At the r²SCAN level, CaGeSi (space group P2/m) shows a nearest-neighbour Si–Si distance of 2.41 Å, a shortest Ge–Si distance of 2.48 Å and a shortest Ca–Ge distance of 3.07 Å.
According to r²SCAN, CoTi4Se8 (space group C2/m) has a shortest Ti–Se distance of 2.52 Å and a shortest Co–Se distance of 2.54 Å.
At the r²SCAN level, CrFe₃Ni₁₂ (space group P4/mmm) shows a shortest Fe–Ni distance of 2.46 Å, a nearest-neighbour Ni–Ni distance of 2.48 Å and a shortest Cr–Ni distance of 2.49 Å.
At the r2SCAN+rVV10 level, PbNdInCl6 (space group P-31c) shows a shortest Nd–Cl distance of 2.75 Å, a shortest Pb–Cl distance of 2.89 Å and a shortest In–Cl distance of 3.14 Å.
According to r²SCAN, manganese monogermanide (space group C2/m) has a shortest Mn–Ge distance of 2.51 Å.
According to r²SCAN, SrIrPdGaSn (space group P4/nmm) has a shortest Ir–Ga distance of 2.47 Å, a shortest Pd–Ga distance of 2.57 Å, a shortest Ir–Sn distance of 2.68 Å and a shortest Sr–Pd distance of 3.30 Å.
At the r²SCAN level, Ru₂ScZr₂ (space group Cmcm) shows a shortest Zr–Ru distance of 2.67 Å and a shortest Sc–Ru distance of 2.78 Å.
At the r2SCAN+rVV10 level, Ga2Te2S (space group Imm2) shows a shortest Ga–S distance of 2.23 Å and a shortest Ga–Te distance of 2.63 Å.
According to r²SCAN, BPt₃Zn (space group R3̄m) has a shortest Pt–B distance of 2.15 Å and a shortest Pt–Zn distance of 2.71 Å.
At the r2SCAN+rVV10 level, C₆H₆CuN₂O₄ (space group C2/c) shows a shortest C–H distance of 1.08 Å, a shortest C–O distance of 1.24 Å, a shortest C–N distance of 1.33 Å and a shortest Cu–O distance of 1.96 Å.
According to r²SCAN, In₂Ti₉Zn (space group P4/mmm) has a nearest-neighbour Ti–Ti distance of 2.85 Å, a shortest Ti–Zn distance of 2.85 Å and a shortest Ti–In distance of 2.95 Å.
At the r2SCAN+rVV10 level, AlBr₅K₂ (space group I4mm) shows a shortest Al–Br distance of 2.30 Å and a shortest K–Br distance of 3.51 Å.
At the r²SCAN level, ordered BaCu₃Ga₀.₅Al₀.₅ (space group R3̄m) shows a shortest Cu–Al distance of 2.39 Å, a shortest Cu–Ga distance of 2.52 Å and a shortest Ba–Cu distance of 3.22 Å.
At the r²SCAN level, BeNpP (space group P6₃/mmc) shows a shortest Be–P distance of 2.14 Å and a shortest Np–Be distance of 2.99 Å.
At the r2SCAN+rVV10 level, Cr₂O₈Ti (space group C2/c) shows a shortest Cr–O distance of 1.57 Å and a shortest Ti–O distance of 1.85 Å.
At the r²SCAN level, Fe₂Mo₄Si₅ (space group Ibam) shows a shortest Fe–Si distance of 2.38 Å, a shortest Mo–Si distance of 2.41 Å and a nearest-neighbour Si–Si distance of 2.42 Å.
At the r²SCAN level, K₂NpO₆Sb (space group Fm3̄m) shows a shortest Sb–O distance of 1.99 Å, a shortest Np–O distance of 2.14 Å and a shortest K–O distance of 2.92 Å.
According to r²SCAN, As₂BaCeNi₂ (space group P3̄m1) has a shortest Ni–As distance of 2.40 Å, a shortest Ce–Ni distance of 2.99 Å and a shortest Ba–As distance of 3.37 Å.
According to r²SCAN, Al₂Ni₂Zn (space group P4/mbm) has a shortest Ni–Al distance of 2.40 Å and a shortest Ni–Zn distance of 2.56 Å.
At the r2SCAN+U level, CoLiMnO₄ (space group Imma) shows a shortest Mn–O distance of 1.89 Å, a shortest Co–O distance of 1.91 Å and a shortest Li–O distance of 1.92 Å.
According to r²SCAN, CuPuS₅Sr₂ (space group Cmc2₁) has a shortest Cu–S distance of 2.24 Å, a shortest Pu–S distance of 2.62 Å and a shortest Sr–S distance of 2.97 Å.
According to r²SCAN, AuCs₂F₈I (space group Immm) has a shortest Au–F distance of 1.94 Å, a shortest I–F distance of 2.03 Å and a shortest Cs–F distance of 3.03 Å.
At the r²SCAN level, PtRb₂Rh₂S₄ (space group Fmmm) shows a shortest Rh–S distance of 2.34 Å, a shortest Pt–S distance of 2.35 Å and a shortest Rb–S distance of 3.53 Å.
According to r²SCAN, Cs₂F₆Te (space group P3̄m1) has a shortest Te–F distance of 2.09 Å and a shortest Cs–F distance of 3.10 Å.
At the r²SCAN level, CuY₃ (space group Cmcm) shows a shortest Y–Cu distance of 2.87 Å.
At the r²SCAN level, AgGe2SiP4 (space group Fmm2) shows a shortest Si–P distance of 2.25 Å, a shortest Ge–P distance of 2.38 Å and a shortest Ag–P distance of 2.45 Å.
At the r2SCAN+rVV10 level, Cs₃Te₈ThY₃ (space group R3̄m) shows a shortest Y–Te distance of 3.09 Å, a shortest Th–Te distance of 3.15 Å and a shortest Cs–Te distance of 3.79 Å.
At the r2SCAN+rVV10 level, C₂Dy₇I₁₂O (space group P1̄) shows a nearest-neighbour C–C distance of 1.43 Å, a shortest Dy–O distance of 2.18 Å, a shortest Dy–C distance of 2.19 Å and a shortest Dy–I distance of 2.94 Å.
At the r²SCAN level, CoGe₂In₃Y₃ (space group P6̄2m) shows a shortest Co–In distance of 2.74 Å, a shortest In–Ge distance of 2.82 Å and a shortest Y–Co distance of 2.91 Å.
According to r2SCAN+U, YCrSeO6 (space group P-31c) has a shortest Se–O distance of 1.80 Å, a shortest Cr–O distance of 1.97 Å and a shortest Y–O distance of 2.29 Å.
At the r2SCAN+U level, Ca₂NiO₈Ta₂ (space group C2/c) shows a shortest Ta–O distance of 1.86 Å, a shortest Ni–O distance of 2.08 Å and a shortest Ca–O distance of 2.19 Å.
At the r2SCAN+rVV10 level, (NH₄)₂Cd₃(SO₄)₃(OH)₂·2H₂O (space group Cmc2₁) shows a shortest H–O distance of 0.97 Å, a shortest N–H distance of 1.03 Å, a shortest S–O distance of 1.47 Å and a shortest Cd–O distance of 2.23 Å.